DFT results

When AgNi5 [Cmmm] (in the Ni5In lattice) is calculated with r²SCAN-L, the density of states within about 0.2 eV of the Fermi energy is 1.455 states/eV per atom, the spin polarization P close to the Fermi level is -77.40 % and the maximum spin magnetic moment on a single atom is 0.648 Bohr magnetons.
We ran WC on CdNiCo2N [P4/mmm] and found that its density of states within about 0.2 eV of the Fermi energy is 0.977 states/eV per atom, its spin polarization P close to the Fermi level is -50.16 % and its maximum spin magnetic moment on a single atom is 0.985 Bohr magnetons.
We ran LDA on Hf3CN2 [I4/mmm] (in the Ti3CN2 lattice) and found that its density of states within about 0.2 eV of the Fermi energy is 0.198 states/eV per atom.
We ran HSE06 on PdSi (palladium monosilicide) [P4/nmm] and found that its density of states within about 0.2 eV of the Fermi energy is 0.192 states/eV per atom and its ⟨vF⟩ is 9.300 10⁵ m/s.
When ZnPd7 [Fm-3m] is calculated with r2SCAN, the density of states within about 0.2 eV of the Fermi energy is 1.465 states/eV per atom.
We ran HISS on Cu3Ti5 [P4/mmm] and found that its density of states within about 0.2 eV of the Fermi energy is 0.465 states/eV per atom.
We ran LDA on Sc2Y2Si2N [I4/mmm] (in the Y2Sc2Ge2N lattice) and found that its density of states within about 0.2 eV of the Fermi energy is 0.777 states/eV per atom.
We ran HSE06 on Ga4NAs3 [Pmm2] and found that its density of states within about 0.2 eV of the Fermi energy is 0.013 states/eV per atom.
We ran HSEsol on Ru2Nd2GeSi [P4mm] (at a pressure of 4 GPa) and found that its density of states within about 0.2 eV of the Fermi energy is 0.518 states/eV per atom, its spin polarization P close to the Fermi level is -20.06 % and its maximum spin magnetic moment on a single atom is 3.128 Bohr magnetons.
We ran SCAN on WAl5 [R32] (+2.4% uniaxial strain along [1-100]) and found that its density of states within about 0.2 eV of the Fermi energy is 0.245 states/eV per atom.
When GaAgZn2 [P4/mmm] is calculated with r²SCAN+rVV10, the density of states within about 0.2 eV of the Fermi energy is 0.289 states/eV per atom, the polarization-averaged intraband plasma energy is 9.839 eV, the in-plane Drude plasma frequency is 10.17 eV, the intraband plasma frequency ωp (E ∥ c) is 9.150 eV, the directionally averaged resistivity–mean free path product is 7.497 10⁻¹⁶ Ω m² and the ρλ perpendicular to the c-axis is 6.921 10⁻¹⁶ Ω m².
We ran LDA on AuSeH [P-1] and found that its density of states within about 0.2 eV of the Fermi energy is 0.076 states/eV per atom.
When Pt2Ta [Immm] (at a pressure of 3 GPa) is calculated with r²SCAN+SOC, the density of states within about 0.2 eV of the Fermi energy is 0.502 states/eV per atom and the ⟨vF⟩ is 6.084 10⁵ m/s.
When SrGe2Bi [P4/mmm] is calculated with r2SCAN, the density of states within about 0.2 eV of the Fermi energy is 0.584 states/eV per atom.
We ran optB88-vdW on GaInZn2Sr [I4mm] and found that its density of states within about 0.2 eV of the Fermi energy is 0.353 states/eV per atom.
When Ga4NAs2Bi [I-42m] is calculated with PBEsol, the density of states within about 0.2 eV of the Fermi energy is 0.102 states/eV per atom, the Voigt–Reuss–Hill shear modulus is 42.12 GPa, the polycrystalline Young's modulus (Hill) is 106.7 GPa, the second-order elastic constant C11 is 116.6 GPa, the second-order elastic constant C12 is 54.40 GPa and the second-order elastic constant C13 is 59.07 GPa.
When AlIr2VY [I-4m2] is calculated with HSE06, the density of states within about 0.2 eV of the Fermi energy is 0.900 states/eV per atom.
We ran PBEsol on WTiGe [P4/nmm] and found that its density of states within about 0.2 eV of the Fermi energy is 0.720 states/eV per atom.
When MoV2TaP4 [Pmm2] is calculated with r2SCAN, the density of states within about 0.2 eV of the Fermi energy is 0.427 states/eV per atom.
When InFe2Mn [Fm-3m] is calculated with PBEsol+SOC, the density of states within about 0.2 eV of the Fermi energy is 0.754 states/eV per atom, the maximum spin magnetic moment on a single atom is 2.772 Bohr magnetons and the max. abs. orbital moment on a single atom is 0.023 Bohr magnetons.
When Sn2ZnLaSi [I4mm] (in the LaZnAl2Si lattice) is calculated with r²SCAN+SOC, the density of states within about 0.2 eV of the Fermi energy is 0.406 states/eV per atom.
When BaSrPdGa [R3m] (at 2 GPa) is calculated with MS1, the density of states within about 0.2 eV of the Fermi energy is 0.983 states/eV per atom and the ⟨vF⟩ is 3.252 10⁵ m/s.
We ran PBEsol on PtNi4 [I4/m] (-4.5% uniaxial strain along [110]) and found that its density of states within about 0.2 eV of the Fermi energy is 1.478 states/eV per atom, its spin polarization P close to the Fermi level is -70.61 %, its maximum spin magnetic moment on a single atom is 0.677 Bohr magnetons, its E_strain is 16.96 meV/atom and its stress along the uniaxial loading direction (positive for tension) is -10.20 GPa.
When SrRh2As2 [I4/mmm] is calculated with r2SCAN, the density of states within about 0.2 eV of the Fermi energy is 0.620 states/eV per atom.